Calculated properties

With r2SCAN meta-GGA, we obtain for hexagonal Zr$_{9}$Mo$_{4}$Si in No. 194 a volume of 20.6 Å³/atom.